{"compound": "Mg2Cu2Ga3", "space_group": "C2/m", "method": "r²SCAN", "second-order elastic constant C11 [GPa]": 138, "second-order elastic constant C12 [GPa]": 35.0, "second-order elastic constant C13 [GPa]": 49.5, "second-order elastic constant C22 [GPa]": 159, "second-order elastic constant C23 [GPa]": 69.8, "second-order elastic constant C33 [GPa]": 148}
{"compound": "Y4In2O", "space_group": "I4/mmm", "method": "r²SCAN", "incompressibility [GPa]": 71}